Calculated properties

We ran HSE06 hybrid DFT on the (11-20) surface of RuCo2Ni (space group P-6m2) (7.7 Å film) (remark: doubtful: the run may have ended in a false, metastable or unconverged electronic or spin state) and found that its largest on-site spin moment is 2.172 Bohr magnetons. When an isolated sheet of UNI (space group P4/nmm) (number of layers: 2) is calculated with rVV10+SOC, the largest on-site spin moment is 1.687 Bohr magnetons and the largest orbital moment magnitude on any atom is 1.802 Bohr magnetons. We ran HSE06 hybrid DFT on FeCo6Pd (space group P3m1) and found that its largest on-site spin moment is 3.061 Bohr magnetons. We ran HSE06 hybrid DFT on a Pb atom occupying a Tl lattice site in KTlI2 (space group R-3m) (1 out of 7) (remark: doubtful) and found that its largest on-site spin moment is 0.503 Bohr magnetons.